Computed values

Task: estimate the r²SCAN result for a (0 1 0)-oriented Ti6O surface (Cmmm) (12.2 Å film).
Answer: specific surface energy 2.72 J/m²

Q: What does HSE06 give for K4Ag3AuC8 (Fmmm)?
A: The average distance d_avg from Au to the 2 nearest atoms is 1.966 Å.

Q: What does HSE06 give for Na3Cu3P2Se4S4 (P1) (remark: doubtful: it includes the strain energy of another functional's geometry)?
A: The mixing enthalpy with respect to P1 Na3Cu3P2S8 and P1 Na3Cu3P2Se8 is 3.095 meV per atom.

Q: What does LAK give for Pd2NiTe6 (P-31m)?
A: The density of states N(E) averaged over approximately E_F ± 0.4 eV is 0.457 states/eV per atom.

Q: What does HSE06 give for a (0 1 0)-oriented SrTaF7 surface (P21/m) (10.8 Å film)?
A: The ionization energy is 10.77 eV.

Q: What does mBEEF give for HfTiMoPd (P4mm)?
A: The density of states N(E) averaged over approximately E_F ± 0.2 eV is 0.632 states/eV per atom and the Fermi-surface average of v_F is 3.786 10⁵ m/s.

Q: What does EV93 give for MgNi2H3 (Cmce)?
A: The density of states N(E) averaged over approximately E_F ± 0.4 eV is 0.291 states/eV per atom.

Q: What does PBEsol give for a (1 1 0)-oriented Heusler VNi2Ga surface (6.1 Å film)?
A: The specific surface energy is 2.08 J/m².

Task: estimate the sX-LDA result for In2Ga2N3As (P3m1).
Answer: calculated band gap E_g 0.00 eV

Task: estimate the r²SCAN result for As substituting for N in PdCu3N (Pm-3m) (1 in 7).
Answer: density of states N(E) averaged over approximately E_F ± 0.4 eV 0.117 states/eV per atom

Q: What does HSE12s give for a free-standing 2D crystal of ScInSnF6 (P3) (2 layers) (remark: doubtful)?
A: The conduction band minimum below the vacuum level is 4.87 eV.

Q: What does HSE06 give for the (100) surface of CaRuAsF (P4/nmm) (4.0 Å film)?
A: The calculated band gap E_g is 0.63 eV.

Q: What does HSE06 give for sodium incorporated on the zirconium sublattice (NaZr) in Ti4Zr2C5 (C2/m) (1 in 6) (remark: doubtful: it includes the strain energy of another functional's geometry)?
A: The ΔE_sub is 4.12 eV.

Q: What does MS-B86bl give for Y4Ni3PdSi2 (Cm) (remark: doubtful: it includes the strain energy of another functional's geometry)?
A: The mixing enthalpy with respect to Immm Y2Ni2Si and Immm Y2Pd2Si is 3.250 meV per atom.

Task: estimate the WC result for silver incorporated on the copper sublattice (AgCu) (7-fold site) in Sc3Cu7Zn2 (R-3m) (14.3% Ag).
Answer: density of states N(E) averaged over approximately E_F ± 0.4 eV 0.709 states/eV per atom

Q: What does r²SCAN give for a free-standing 2D crystal of VSe2?
A: The conduction band minimum below the vacuum level is 5.31 eV.

Task: estimate the PET-MAD-S 1.6 (machine-learned potential) result for Cs4Pb2Cl4IBr3 (Amm2).
Answer: highest Gamma-point phonon wavenumber of the calculated cell 266.7 cm⁻¹ and mixing enthalpy with respect to I4/mmm Cs2PbCl2Br2 and I4/mmm Cs2PbCl2I2 1.555 meV per atom

Task: estimate the r2SCAN+rVV10 result for a neutral copper-on-aluminum antisite defect (CuAl) in Zr3PdCu2Al3 (P31m) (27-atom cell).
Answer: density of states N(E) averaged over approximately E_F ± 0.4 eV 0.610 states/eV per atom

Task: estimate the r²SCAN result for silver incorporated on the cadmium sublattice (AgCd) (site 2 of 5) in ordered Cd0.625Zn0.375S (P3m1) (1 in 15).
Answer: a-axis lattice constant 3.995 Å, lattice constant c 26.65 Å, average nearest-neighbor distance at the 4-coordinate dopant site 2.486 Å and per-atom volume change ΔV/V_0 -0.526 %

Q: What does r²SCAN give for Ca substituting for Ta in M'-YTaO4 (P2/c) (1 in 4) (remark: doubtful)?
A: The maximum local spin moment is 0.762 μ_B.

Task: estimate the HSE06 result for a (1 0 0)-oriented In3NSb2 surface (I-4m2) (6.3 Å film).
Answer: calculated band gap E_g 0.24 eV

Task: estimate the HISS+SOC result for the (110) surface of CdSiP2 (I-42d) (6.0 Å film).
Answer: calculated band gap E_g 1.47 eV
Experiment gives bulk CdSiP2 (I-42d) a band gap of 2.2 eV.

Q: What does MGGAC give for a (1 1 0)-oriented Y2NiIn surface (P4/mmm) (12.0 Å film)?
A: The work function φ is 3.46 eV.

Task: estimate the PBEsol result for a neutral vacancy on the cobalt sublattice (VCo) in NbMnCoGa (F-43m) (32-atom cell) (remark: doubtful: the average over energy may be far from the value at the Fermi level itself, and can even change the other way).
Answer: density of states N(E) averaged over approximately E_F ± 0.4 eV 1.091 states/eV per atom

Q: What does HISS give for a (10-10) film of Cs2CaCdI6 (about 7 Å thick)?
A: The calculated band gap E_g is 4.09 eV.

Task: estimate the r2SCAN+rVV10 result for a sheet of As2O3 (C2) (4 layers).
Answer: ionization energy 6.12 eV

Task: estimate the mBEEF result for NaLiMgCoF6 (R3) (remark: doubtful: the cell isn't fully relaxed).
Answer: cell volume per atom 11.0 Å^3/atom

Task: estimate the r²SCAN result for a neutral vacancy on the indium sublattice (VIn) (site 4 of 4) in In4GaAl3N8 (Pm) (32-atom cell, from the pure elements).
Answer: energy of formation 6.15 eV

Task: estimate the PBEsol result for AlIn2GaTeSeS2 (Pm).
Answer: average distance d_avg from In to the 4 nearest atoms 2.631 Å and average distance d_avg from Al to the 4 nearest atoms 2.515 Å

Q: What does rVV10 give for a neutral vacancy on the tin sublattice (VSn) (next to 3 Se) in Sn3Ge5Se5Te3 (Pm) (32-atom cell)?
A: The average nearest-neighbor outward relaxation at the defect site is -0.090 Å and the maximum displacement of a host atom from its unrelaxed position is 0.294 Å.

Q: What does BEEF-vdW give for Ba9In4 (P-1)?
A: The density of states N(E) averaged over approximately E_F ± 0.4 eV is 1.198 states/eV per atom.

Task: estimate the PBEsol result for FeCoPd4 (P4/mmm).
Answer: magnetic moment 1.06 μB/atom